Computed values

With HSE03, we obtain for rhombohedral NiV3TiZr [#160] a calculated band gap E_g of 0.0 eV.
Calculations on Mg2MnPN4 [Fmm2] with HSE06 yield a calculated band gap E_g of 1.3 eV.
Calculations on coesite (SiO2) ((010) in-plane biaxial strain of +0.8%) with DSH yield a calculated band gap E_g of 10.1 eV. Experimentally, unstrained SiO2 (phase not stated) has a band gap of 8.8 eV.
Calculations on monoclinic C2F4 [#14] (P = 2 GPa) with evGW0@r²SCAN yield a calculated band gap E_g of 9.3 eV.
Calculations on Ta2TiNb3C6 [P3m1] with HSE06 yield a calculated band gap E_g of 0.0 eV.
Calculations on rhombohedral CaSrNaKI6 [#146] (ε_[11-20] = -1%, uniaxial) with HSE06 yield a calculated band gap E_g of 5.2 eV.
With PBE0, we obtain for Sr3Sb2O8 [R-3m] a calculated band gap E_g of 5.2 eV.
Calculations on hexagonal NpN [#194] with r2SCAN yield a calculated band gap E_g of 0.0 eV. Experiment gives NpN (NaCl type, Fm-3m) a band gap of 0 eV (metallic, no gap).
With PBE0@PBE, we obtain for orthorhombic Zr2SrBaO6 [#38] a calculated band gap E_g of 5.9 eV.
With HSE06, we obtain for MgHg4Zn2Se7 [Imm2] a calculated band gap E_g of 0.7 eV.
With r2SCAN, we obtain for trigonal Zn5Hg3S6Se2 [#156] ((0001) in-plane biaxial strain of -1.6%) (remark: doubtful: the gap is so narrow that the bands may be crossed or inverted) a calculated band gap E_g of 0.1 eV.
With PBEsol, we obtain for tetragonal Cu3CoTi4 [#107] ((001) in-plane biaxial strain of -1.6%) a calculated band gap E_g of 0.0 eV.